Calculated properties

Formula, Space group, System, Functional, Remark, Result
gaseous TaF3Cl⁻, -, "singlet, anion of: chlorotrifluorotantalum", ωB97X-D3(BJ), -, zero-point energy correction 0.180 eV; smallest harmonic wavenumber 63 cm⁻¹; maximum harmonic wavenumber ν̃_max 633 cm⁻¹
free-standing (010) slab of monoclinic (P21/c) ZrO2 with 6 cation layers, -, adsorbate-free (1 × 2) surface unit cell, one-shot HSE06 on r²SCAN+rVV10 orbitals and geometries, not checked against measurements, surface energy γ (mean of both faces) 1.29 J m-2; E_rel (reference: bulk monoclinic P21/c) 360.8 meV per cation
ordered Hf0.5Zr0.5O2, "Pc, monoclinic", "interstitial B, chemically ordered alloy, most stable configuration on the diffusion path", r²SCAN, a rival form or path lies close; not checked against measurements, "relaxation volume for q = -1, EF at the VBM 7.1 Å³; V_rel (q = -1, EF = CBM) 5.0 Å³"
Ga2O3 in the amorphous phase, -, "O atom (bonded to 3 Ga at 1.85 to 2.01 Å) (the higher in coupling of 2 such), undefected host, quenched structure no. 4", r²SCAN, such values missed their lab check; a learned potential made the glass, ¹⁷O quadrupole coupling C_Q (eQV_zz/h) 4.38 MHz; ηQ 0.80
clean W(110) vs. amorphous HfO2 with 6.7 OH/nm², -, "initial uptake of MoO2Cl2 after the inhibitor butanal (100 Pa; a layer with a one-molecule gap in each cell wherever it stays), 10 Pa precursor partial pressure", transition-state theory on optB88-vdW//r²SCAN+rVV10 (no better than guessing on published processes), "r2SCAN+rVV10 missed its lab check on sticking probabilities; first steps on ideal surfaces, not a film's selectivity; one patch of a glass that a learned potential made; this approach missed its lab check on selectivity; uptake on HfO2 is rough; uptake on W(110) may be too high", log10 of the ratio of the uptake rate on W(110) to that on HfO2 at 250 °C 0.0; log10 of the ratio of the uptake rate on W(110) to that on HfO2 at 400 °C 0.0; log10 of the ratio of the uptake rate on W(110) to that on HfO2 at 550 °C 0.1
cuprite (dicopper oxide), -, "interstitial H paired with N substituting for O, charge state 0", r²SCAN, "such values missed their lab check, which had only other elements", "Cu 2p ΔBE (initial state, defective minus perfect crystal, 2-atom average at 1.9 Å from the defect center) -0.04 eV; Cu 2p binding energy shift relative to defect-free bulk in the initial-state approximation (single atom 2.1 Å from the defect centre) 0.09 eV; Cu 2p binding energy shift relative to defect-free bulk in the initial-state approximation (single atom 2.3 Å from the defect centre) 0.13 eV; Cu 2p binding energy shift relative to defect-free bulk in the initial-state approximation (single atom 2.8 Å from the defect centre) 0.10 eV; Cu 2p ΔBE (initial state, defective minus perfect crystal, 2-atom average at 3.0 Å from the defect center) -0.07 eV; Cu 2p binding energy shift relative to defect-free bulk in the initial-state approximation (single atom 3.3 Å from the defect centre) -0.05 eV"
β-trisilicon tetranitride, -, "N-site vacancy paired with C substituting for Si, q = +3, point group Cs", PBEsol at r²SCAN's lattice, -, "interatomic distance d_C–N from the defect C, averaged over 3 adjacent N atoms 1.390 Å"
"e + SnCl2I → Cl + SnClI+ + 2e (dissociative ionization, gas phase)", -, -, B2GP-PLYP-D3(BJ)//ωB97X-D3(BJ), not checked against measurements, thermodynamic energy threshold E_thr at 0 K 11.07 eV
"silicon-doped ZrO2 in the polar Pca2_1 phase, Si on 6.25% of cation sites", -, "(001) film, equibiaxial strain -2%, one SQS realization (Zr30Si2O64), lowest unconstrained path found for polarization switching in 32 f.u.", r²SCAN+rVV10, -, transition-state cell volume normalised by the number of cation sites 32.91 Å³; calculated band gap (at the transition state) 4.24 eV
"gas-phase reaction e + P(CF3)2 → P(CF3)⁺ + CF3⁻ + e (ion-pair formation, rearranged cation)", -, -, PBE0-D3(BJ)//ωB97X-D3(BJ), not checked against measurements, thermodynamic energy threshold E_thr at 0 K 9.35 eV
the transition state of the gas-phase protolysis Ga(CH3)3 + CH3OH → Ga(CH3O)(CH3)2 + CH4, -, singlet path, ωB97X-D3(BJ), -, imaginary frequency ν‡ (absolute value) 1359 cm⁻¹; bond length d_Ga–H of the additional bond between the two reacting species 1.86 Å; Mayer bond order for the additional inter-reactant Ga-H bond 0.12; net charge of the first reactant fragment from Hirshfeld population analysis 0.05 e
reaction of SiHCl3 with HCOOH to form SiHCl2OCHO and HCl in the gas phase, -, -, PBE0-D3(BJ)//ωB97X-D3(BJ), the same calculation in ωB97M-V missed its lab check on activation energies, "Δ‡H at 298 K (singlet PES, referenced to separated reactants) 58.0 kJ/mol"